Calculated properties

[PBE] Sm2CoNiIn [Pbam, no. 55]: volume = 21 Å³ per atom
[PBE] Sr2ZrTiO6 [P4mm]: volume = 13 Å³ per atom